Calculated properties

r2SCAN predicts that the (102) surface of TiWFe4BeSi (I41md) (no spin) (remark: may be polar) has a surface energy of 3.21 J/m2.
r2SCAN+rVV10 predicts that the GaCr2O5(023) surface (Cmcm) has a surface energy of 1.20 J/m2.